Computed values

hexagonal ErH3 was studied in r²SCAN+SOC (remark: The undoped crystal's own electrons and holes change the coefficient by 10 μV/K or more up to 10¹⁹ per cm³ at 300 K, up to 10²⁰ at 600 K and up to 10²⁰ at 900 K, and the second set's often at heavier doping and lower temperature too. Those values hang on the gap, and on giving electrons and holes the same relaxation time. r2SCAN can close a real gap. In the DFT code and without spin-orbit coupling, HSE06 gives these bands a gap of 0.15 eV), where its σ/τ (undoped, 300 K) equals 2.7 ×10¹⁸ per Ω m s, its σ/τ (undoped, 600 K) equals 4.3 ×10¹⁸ per Ω m s and its σ/τ (undoped, 900 K) equals 6.2 ×10¹⁸ per Ω m s.